First-principles data

1. Ga3AlN2P2 (Cmm2), +3.6% biaxial strain in the (001) plane, other dimensions held: DFT (PBEsol) mean nearest-neighbor separation 2.121 Å, minimum first-shell coordination distance d$_{min}$ of N 1.997 Å, maximum first-shell N–neighbour separation r$_{max}$ 2.114 Å
2. YAlO3 (R3c), on the lattice of ScAlO3: DFT (PBEsol) mean nearest-neighbor separation 1.916 Å, mean bond length between the Y site and its 6 nearest neighbours 2.328 Å
3. TiHfSr$_2$O$_6$ (No. 25), +3% biaxial (100) strain at constant perpendicular cell length: DFT (PBEsol) mean nearest-neighbor separation 2.092 Å, minimum first-shell coordination distance d$_{min}$ of Hf 2.011 Å, maximum first-shell Hf–neighbour separation r$_{max}$ 2.169 Å
4. Ba3SnS5 (I4/mcm), +3% biaxial strain in the (001) plane, other dimensions held: DFT (PBEsol) mean nearest-neighbor separation 2.759 Å, minimum first-shell coordination distance d$_{min}$ of Sn 2.374 Å, maximum first-shell Sn–neighbour separation r$_{max}$ 2.374 Å
5. Y3AlO6 (R3), +1.6% biaxial strain in the (0001) plane, other dimensions held: DFT (PBEsol) mean nearest-neighbor separation 2.058 Å, minimum first-shell coordination distance d$_{min}$ of O 1.966 Å, maximum first-shell O–neighbour separation r$_{max}$ 2.357 Å
6. BiSb5Se9, sheet, +2.4% uniaxial strain in its plane, at right angles to a shortest lattice vector, other dimensions held: DFT (PBEsol) mean nearest-neighbor separation 2.820 Å, vertical height h between the lowest and highest atoms 6.781 Å, minimum first-shell coordination distance d$_{min}$ of Se 2.755 Å, maximum first-shell Se–neighbour separation r$_{max}$ 3.015 Å
7. MoTiB2 (I41md), on the lattice of MoMnB2: DFT (PBE) mean nearest-neighbor separation 2.042 Å, mean bond length between the Ti site and its 7 nearest neighbours 2.290 Å
8. Na2ZnSiO4 (Pc), +2.4% biaxial strain in the (001) plane, other dimensions held: r2SCAN meta-GGA mean nearest-neighbor separation 1.853 Å, minimum first-shell coordination distance d$_{min}$ of Si 1.645 Å, maximum first-shell Si–neighbour separation r$_{max}$ 1.653 Å
9. La$_2$I$_3$Br$_3$ (No. 174), -3% biaxial (11$\bar{2}$0) strain at constant perpendicular cell length: DFT (PBEsol) mean nearest-neighbor separation 3.115 Å, minimum first-shell coordination distance d$_{min}$ of I 3.225 Å, maximum first-shell I–neighbour separation r$_{max}$ 4.140 Å
10. Mn$_2$YGe$_2$C (No. 123), in the LaMn$_2$Ge$_2$C lattice: DFT (PBE) mean nearest-neighbor separation 2.303 Å, mean bond length between the Y site and its 18 nearest neighbours 3.215 Å
11. PtTaSe₄ (P2/m, no. 10), lattice fixed to that of VPtSe₄: PBE+D3(BJ) mean nearest-neighbor separation 2.541 Å, mean bond length between the Ta site and its 6 nearest neighbours 2.573 Å
12. delta′-Ti2N (I41/amd), +1.5% biaxial strain in the (001) plane, other dimensions held: DFT (PBEsol) mean nearest-neighbor separation 2.029 Å, minimum first-shell coordination distance d$_{min}$ of Ti 2.029 Å, maximum first-shell Ti–neighbour separation r$_{max}$ 2.091 Å